When AgCu2SnSe4 (No. 121) is calculated with DFT (r2SCAN), the first-neighbor distance r(Cu–Se) is 2.40 angstrom, the first-neighbor distance r(Sn–Se) is 2.58 angstrom and the first-neighbor distance r(Ag–Se) is 2.61 angstrom.
We ran r²SCAN+U+rVV10 on InV(BF4)F2 (No. 1) and found that its first-neighbor distance r(B–F) is 1.39 angstrom, its first-neighbor distance r(V–F) is 1.97 angstrom and its first-neighbor distance r(In–F) is 2.24 angstrom.
When LaYSb (No. 139) is calculated with r²SCAN+rVV10, the first-neighbor distance r(Y–Sb) is 3.23 angstrom and the first-neighbor distance r(La–Sb) is 3.38 angstrom.
When BiSb4S8 (No. 216) is calculated with r²SCAN+rVV10, the first-neighbor distance r(Bi–S) is 2.62 angstrom and the first-neighbor distance r(Sb–S) is 2.64 angstrom.
We ran r²SCAN+rVV10 on AuSnSe4 (No. 12) and found that its first-neighbor distance r(Au–Se) is 2.50 angstrom and its first-neighbor distance r(Sn–Se) is 2.70 angstrom.
When LaY14Mg (No. 38) is calculated with DFT (r2SCAN), the first-neighbor distance r(Y–Mg) is 3.30 angstrom, the Y–Y nearest-neighbor distance is 3.40 angstrom and the first-neighbor distance r(La–Y) is 3.51 angstrom.
We ran DFT (r2SCAN) on HfZrCuZn (No. 216) and found that its first-neighbor distance r(Hf–Cu) is 2.84 angstrom, its first-neighbor distance r(Hf–Zn) is 2.84 angstrom and its first-neighbor distance r(Zr–Cu) is 2.84 angstrom.
When FeAu8 (No. 139) is calculated with DFT (r2SCAN), the first-neighbor distance r(Fe–Au) is 2.83 angstrom and the Au–Au nearest-neighbor distance is 2.84 angstrom.
We ran r²SCAN+U on Ni2O(SO4) (No. 141) and found that its first-neighbor distance r(S–O) is 1.48 angstrom and its first-neighbor distance r(Ni–O) is 2.01 angstrom.
When AuSnGeAs (No. 160) is calculated with r²SCAN+rVV10, the first-neighbor distance r(Au–Ge) is 2.45 angstrom, the first-neighbor distance r(Ge–As) is 2.50 angstrom and the first-neighbor distance r(Au–Sn) is 2.68 angstrom.
When Li3Ba6I14 (P3) is calculated with r²SCAN+rVV10, the first-neighbor distance r(Li–I) is 2.65 angstrom and the first-neighbor distance r(Ba–I) is 3.47 angstrom.
When HgGaAlSe4 (I-4) is calculated with r²SCAN+rVV10, the first-neighbor distance r(Al–Se) is 2.40 angstrom, the first-neighbor distance r(Ga–Se) is 2.41 angstrom and the first-neighbor distance r(Hg–Se) is 2.66 angstrom.
When C11H14OS (No. 2) is calculated with r²SCAN+rVV10, the first-neighbor distance r(C–H) is 1.08 angstrom, the first-neighbor distance r(C–O) is 1.22 angstrom, the C–C nearest-neighbor distance is 1.39 angstrom and the first-neighbor distance r(C–S) is 1.76 angstrom.
When Ba2AgSb (Amm2) is calculated with r²SCAN+rVV10, the first-neighbor distance r(Ag–Sb) is 3.10 angstrom, the first-neighbor distance r(Ba–Ag) is 3.52 angstrom and the first-neighbor distance r(Ba–Sb) is 3.52 angstrom.
When Gd2UN4 (No. 55) is calculated with DFT (r2SCAN), the first-neighbor distance r(U–N) is 2.06 angstrom and the first-neighbor distance r(Gd–N) is 2.35 angstrom.
When BaIr4Ge6 (No. 121) is calculated with DFT (r2SCAN), the first-neighbor distance r(Ir–Ge) is 2.42 angstrom and the first-neighbor distance r(Ba–Ir) is 3.22 angstrom.
When CaIrGa4 (No. 63) is calculated with DFT (r2SCAN), the first-neighbor distance r(Ir–Ga) is 2.46 angstrom, the Ga–Ga nearest-neighbor distance is 2.68 angstrom and the first-neighbor distance r(Ca–Ga) is 2.96 angstrom.
When KCN5O3 (No. 13) is calculated with DFT (r2SCAN), the first-neighbor distance r(N–O) is 1.23 angstrom, the N–N nearest-neighbor distance is 1.32 angstrom, the first-neighbor distance r(C–N) is 1.33 angstrom, the first-neighbor distance r(K–O) is 2.85 angstrom and the first-neighbor distance r(K–N) is 3.00 angstrom.
When Na5SrBr7 (Cmcm) is calculated with r²SCAN+rVV10, the first-neighbor distance r(Na–Br) is 2.87 angstrom and the first-neighbor distance r(Sr–Br) is 3.03 angstrom.
When MgGaBr3 (No. 62) is calculated with r²SCAN+rVV10, the first-neighbor distance r(Mg–Br) is 2.61 angstrom and the first-neighbor distance r(Ga–Br) is 2.87 angstrom.
When RuSe2 (Pa-3) is calculated with DFT (r2SCAN), the Se–Se nearest-neighbor distance is 2.48 angstrom and the first-neighbor distance r(Ru–Se) is 2.49 angstrom.
We ran r²SCAN+rVV10 on NpCmPo6 (No. 38) and found that its Po–Po nearest-neighbor distance is 3.20 angstrom, its minimum Cm–Po interatomic distance is 3.33 angstrom and its first-neighbor distance r(Np–Po) is 3.33 angstrom.
When SrRu2Ge3 (No. 63) is calculated with DFT (r2SCAN), the first-neighbor distance r(Ru–Ge) is 2.46 angstrom and the first-neighbor distance r(Sr–Ge) is 3.13 angstrom.
When ScFe4Zn (No. 216) is calculated with DFT (r2SCAN), the Fe–Fe nearest-neighbor distance is 2.44 angstrom, the first-neighbor distance r(Fe–Zn) is 2.87 angstrom and the first-neighbor distance r(Sc–Fe) is 2.87 angstrom.
When Mg2PH (No. 166) is calculated with DFT (r2SCAN), the first-neighbor distance r(Mg–H) is 1.80 angstrom and the first-neighbor distance r(Mg–P) is 2.58 angstrom.
When Ti3Rh2Ga3 (No. 189) is calculated with DFT (r2SCAN), the first-neighbor distance r(Ti–Rh) is 2.58 angstrom and the first-neighbor distance r(Rh–Ga) is 2.72 angstrom.
We ran r²SCAN+U+rVV10 on Ag6CuCl12 (P-1) and found that its first-neighbor distance r(Cu–Cl) is 2.23 angstrom and its first-neighbor distance r(Ag–Cl) is 2.40 angstrom.
We ran r²SCAN+U on vanadium ferrite (Fe2VO4) (No. 12) and found that its first-neighbor distance r(Fe–O) is 1.89 angstrom and its first-neighbor distance r(V–O) is 2.01 angstrom.
When Sc8As3Se4 (No. 12) is calculated with DFT (r2SCAN), the first-neighbor distance r(Sc–As) is 2.65 angstrom and the first-neighbor distance r(Sc–Se) is 2.71 angstrom.
We ran DFT (r2SCAN) on Y2PtGa (No. 123) and found that its first-neighbor distance r(Y–Ga) is 3.05 angstrom and its first-neighbor distance r(Y–Pt) is 3.05 angstrom.
We ran DFT (r2SCAN) on BiInSnO6 (No. 102) and found that its first-neighbor distance r(Sn–O) is 2.07 angstrom, its first-neighbor distance r(Bi–O) is 2.10 angstrom and its first-neighbor distance r(In–O) is 2.14 angstrom.
When FeRuO4 (No. 109) is calculated with r²SCAN+U, the first-neighbor distance r(Ru–O) is 1.91 angstrom and the first-neighbor distance r(Fe–O) is 1.95 angstrom.